Calculations on an O vacancy with added H near the interface of monoclinic HfO2(001) on amorphous SiO2 (0.5 Å into the monoclinic HfO2 from interface 2) with HSE06 (remark: one site in one model) yield an integrated spin density in charge state 0 of 1 μ_B, a nearest-neighbor distance of the H atom, to Hf, charge state 0 of 1.999 angstrom, an IAO charge of the H atom, charge state 0 of -0.36 e and a largest atomic Hirshfeld spin population, on Si, charge state 0 of 0.61 μ_B.